{"formula": "PdNiCuSi", "sg": "I4̄m2", "case": "same cell size and shape as PdNiCuGa", "xc": "DFT-HSE06", "D(E) averaged from about 0.2 eV below to about 0.2 eV above EF [states/eV per atom]": 0.297, "spin polarization near the Fermi level [%]": 2.42, "largest single-site spin moment (m_max) [μB]": 0.494}
{"formula": "ordered Ti₂In₀.₅Al₀.₅C", "sg": "P6̄m2", "xc": "OFR2", "D(E) averaged from about 0.2 eV below to about 0.2 eV above EF [states/eV per atom]": 0.321}
{"formula": "CrB₄", "sg": "Immm", "case": "[100] axis strained uniaxially by +1.6%", "xc": "revTPSS", "D(E) averaged from about 0.2 eV below to about 0.2 eV above EF [states/eV per atom]": 0.127}
{"formula": "Sc₃Bi₂Se", "sg": "Immm", "xc": "DFT-PBEsol", "D(E) averaged from about 0.2 eV below to about 0.2 eV above EF [states/eV per atom]": 0.421, "Hill shear modulus [GPa]": 38.29, "Hill-averaged Young's modulus [GPa]": 97.39, "isotropic Poisson ratio (VRH)": 0.272, "polycrystalline longitudinal sound velocity [km s⁻¹]": 4.093, "polycrystalline transverse sound velocity [km s⁻¹]": 2.291}
{"formula": "Si5C", "sg": "P3m1", "case": "on the lattice of Ge5C", "xc": "DFT (LDA)", "D(E) averaged from about 0.2 eV below to about 0.2 eV above EF [states/eV per atom]": 0.053}
{"formula": "BaIr₂BP", "sg": "I4mm", "xc": "r2SCAN+D3(BJ)-ATM", "D(E) averaged from about 0.2 eV below to about 0.2 eV above EF [states/eV per atom]": 0.232}
{"formula": "HfCr₂SiC₄", "sg": "P3m1", "xc": "WC", "D(E) averaged from about 0.2 eV below to about 0.2 eV above EF [states/eV per atom]": 0.492}
{"formula": "AlZr₃", "sg": "Pmm2", "case": "same cell size and shape as MgZr₃", "xc": "DFT-HSE06", "D(E) averaged from about 0.2 eV below to about 0.2 eV above EF [states/eV per atom]": 0.818, "avg. Fermi velocity vF [10⁵ m/s]": 2.834}
{"formula": "SrLaPt₂Sb₂", "sg": "P3̄m1", "xc": "r2SCAN+rVV10", "D(E) averaged from about 0.2 eV below to about 0.2 eV above EF [states/eV per atom]": 0.342}
{"formula": "WNiP", "sg": "P6̄2m", "xc": "DFT-r2SCAN", "remark": "doubtful: the average over energy may be far from the value at the Fermi level itself, and can even change the other way", "D(E) averaged from about 0.2 eV below to about 0.2 eV above EF [states/eV per atom]": 0.671}
{"formula": "Si₅C₃", "sg": "Amm2", "case": "under 8 GPa", "xc": "DFT-PBEsol", "D(E) averaged from about 0.2 eV below to about 0.2 eV above EF [states/eV per atom]": 0.281}
{"formula": "TiTeH₂", "sg": "R3̄m", "case": "same cell size and shape as HfTeH₂", "xc": "TM", "D(E) averaged from about 0.2 eV below to about 0.2 eV above EF [states/eV per atom]": 0.178}
{"formula": "TaVGa₂", "sg": "Amm2", "case": "-0.8% (001) biaxial strain", "xc": "MS-PBEl", "D(E) averaged from about 0.2 eV below to about 0.2 eV above EF [states/eV per atom]": 0.322, "avg. Fermi velocity vF [10⁵ m/s]": 3.724, "E_strained − E_unstrained [meV/atom]": 1.704, "⟨σ∥⟩ (tension positive) [GPa]": -2.148}
{"formula": "Au₂In₃Sb", "sg": "R3m", "xc": "DFT-HSE06", "D(E) averaged from about 0.2 eV below to about 0.2 eV above EF [states/eV per atom]": 0.303}
{"formula": "MgLaSn", "sg": "P6₃/mmc", "xc": "PBEsol+SOC", "D(E) averaged from about 0.2 eV below to about 0.2 eV above EF [states/eV per atom]": 0.641}
{"formula": "ordered Ta₀.₅Nb₀.₅W₀.₅Mo₀.₅", "sg": "I4/mmm", "case": "-1.5% (001) biaxial strain", "xc": "DFT-r2SCAN", "D(E) averaged from about 0.2 eV below to about 0.2 eV above EF [states/eV per atom]": 0.595, "E_strained − E_unstrained [meV/atom]": 9.913, "⟨σ∥⟩ (tension positive) [GPa]": -6.375}
{"formula": "TiIr₄Al₃", "sg": "I4/mmm", "xc": "DFT-HSE06", "remark": "doubtful: it relaxed to a cell whose proportions differ from the given one's by over 8%", "D(E) averaged from about 0.2 eV below to about 0.2 eV above EF [states/eV per atom]": 0.496}
{"formula": "RuAl₅", "sg": "Pmmm", "xc": "SCAN", "D(E) averaged from about 0.2 eV below to about 0.2 eV above EF [states/eV per atom]": 0.385}
{"formula": "ScInSb₂Te₆", "sg": "R3m", "case": "same cell size and shape as ScBiSb₂Te₆", "xc": "rSCAN", "D(E) averaged from about 0.2 eV below to about 0.2 eV above EF [states/eV per atom]": 0.139}
{"formula": "Heusler Co₂FeSn", "sg": "Fm3̄m", "xc": "DFT-r2SCAN", "D(E) averaged from about 0.2 eV below to about 0.2 eV above EF [states/eV per atom]": 0.144, "spin polarization near the Fermi level [%]": 97.64, "largest single-site spin moment (m_max) [μB]": 3.206}
{"formula": "HfSe₃", "sg": "P2₁/m", "case": "-1.5% (001) biaxial strain", "xc": "DFT (LDA)", "D(E) averaged from about 0.2 eV below to about 0.2 eV above EF [states/eV per atom]": 0.101}
{"formula": "BaZn2AgSi", "sg": "I4mm", "case": "on the lattice of BaMg2AgSi", "xc": "WC", "D(E) averaged from about 0.2 eV below to about 0.2 eV above EF [states/eV per atom]": 0.410}
{"formula": "Mo₃Cr", "sg": "Immm", "xc": "DFT-r2SCAN", "D(E) averaged from about 0.2 eV below to about 0.2 eV above EF [states/eV per atom]": 0.613, "avg. Fermi velocity vF [10⁵ m/s]": 6.373}
{"formula": "Sc₂Au₄ZnGa", "sg": "P4/mmm", "xc": "WC", "D(E) averaged from about 0.2 eV below to about 0.2 eV above EF [states/eV per atom]": 0.480}
{"formula": "Co2Al2Si", "sg": "P-3m1", "xc": "MS2", "D(E) averaged from about 0.2 eV below to about 0.2 eV above EF [states/eV per atom]": 0.598}
{"formula": "Ca2IrRhN2", "sg": "Pmmm", "xc": "DFT-r2SCAN", "D(E) averaged from about 0.2 eV below to about 0.2 eV above EF [states/eV per atom]": 0.383}
{"formula": "InGeSb₂", "sg": "R3̄m", "xc": "PBEsol+SOC", "D(E) averaged from about 0.2 eV below to about 0.2 eV above EF [states/eV per atom]": 0.511, "avg. Fermi velocity vF [10⁵ m/s]": 9.644}
{"formula": "BaAu₄Sb", "sg": "F4̄3m", "xc": "DFT-PBEsol", "D(E) averaged from about 0.2 eV below to about 0.2 eV above EF [states/eV per atom]": 0.314, "Hill shear modulus [GPa]": 19.08, "Hill-averaged Young's modulus [GPa]": 53.78, "second-order elastic constant C11 [GPa]": 122.9, "second-order elastic constant C12 [GPa]": 86.37, "second-order elastic constant C44 [GPa]": 19.64}
{"formula": "V₂W₂CN", "sg": "I4̄m2", "case": "same cell size and shape as Ti₂W₂CN", "xc": "DFT (LDA)", "D(E) averaged from about 0.2 eV below to about 0.2 eV above EF [states/eV per atom]": 0.700}
{"formula": "SnTe", "sg": "Pnma", "case": "-3% biaxial strain in the (100) plane", "xc": "LDA (VWN)", "D(E) averaged from about 0.2 eV below to about 0.2 eV above EF [states/eV per atom]": 0.088}
{"formula": "Ta₂NbWAg₂", "sg": "Cmmm", "xc": "HSE12s", "D(E) averaged from about 0.2 eV below to about 0.2 eV above EF [states/eV per atom]": 0.528}
{"formula": "Ga₃C", "sg": "R3̄m", "xc": "BEEF-vdW", "D(E) averaged from about 0.2 eV below to about 0.2 eV above EF [states/eV per atom]": 0.315, "avg. Fermi velocity vF [10⁵ m/s]": 8.733}